Simulation summary

Within B3LYP-D4/C-PCM with no outer waters, aqueous [Au(C2H3O2)2(H2O)2]⁺ (square planar, singlet, ligand bound by 2 carboxyl O; ligand, in any protonation state: acetate) is found to have an Au–O(carboxyl) bond length of 1.997 Å and a length of the Au–O(aqua) bond of 2.032 Å.